First-principles data

compound  space group  functional  mean distance d_avg of the 14 nearest atoms from the Mo site [Å]
MoTiSiGe3  C2, no. 5  r2SCAN  2.900
Mo3Ni2  C2/m, no. 12  PBEsol  2.790